We ran HSE06, of the electrons alone, at long wavelengths on ScGaO₃ (P6₃cm) and found that its birefringence is 0.016 and its refractive index is 1.969.
We ran r2SCAN+rVV10 on SrAlTaO₅ (C2/c) and found that its formation energy is -3.36 eV per atom.